Calculated properties

According to optB88-vdW, Sr2HfZrO6 (space group Pmm2) (at 12 GPa) (remark: doubtful) has an effective mass of electrons of 0.48 m_e.
According to r2SCAN+D3(BJ), ordered ZnTe₀.₂₅Se₀.₇₅ (space group #215) (under 4 GPa) has an effective mass of electrons of 0.15 m_e.
According to DFT-PBEsol, Ca2BiTaO6 (space group I4/m) has an effective mass of electrons of 0.61 m_e.
At the GFN1-xTB (tight binding) level, Ag₃CuI₄ (space group #215) (under biaxial strain of +0.8% in the (110) plane) shows an effective mass of electrons of 0.31 m_e.